We ran r2SCAN on Ti4ZnInO2 (space group P-6m2) and found that its a is 3.016 Å, its lattice parameter c is 13.78 Å, its mass density is 6.175 g/cc, its nearest-neighbor distance averaged over all atoms is 2.290 Å, its minimum first-shell coordination distance d_min of Zn is 2.761 Å and its largest Zn–ligand distance in the first coordination shell is 3.016 Å. We ran rVV10 on WMo2S4Te2 (space group Cm) (-1% uniaxial strain along [010]) and found that its volume per atom is 21.1 A^3/atom. We ran HSE06 on Ba4N2HI (space group R-3m) and found that its calculated direct band gap is 2.070 eV. When Mg4CoPt3Sb4 (space group P-43m) is calculated with HISS, the volume per atom is 19.8 A^3/atom.